When rhombohedral CsRhSeS (space group R3m, no. 160) is calculated with HSE06, the excess enthalpy over a mechanical mixture of R3̄m CsRhSe₂ and R3̄m CsRhS₂ is 5.603 meV atom⁻¹.